Calculated properties

HSE06 predicts that BaSrHfS4 (Cmmm) (+1% biaxial strain in the (001) plane, other dimensions held) has a calculated band gap of 1.57 eV.

SevenNet-l3i5 (machine-learned potential) gives Sc₅Ag₄In (P4/mmm) (remark: without LO-TO splitting) an ω_max(Γ) of 185 1/cm.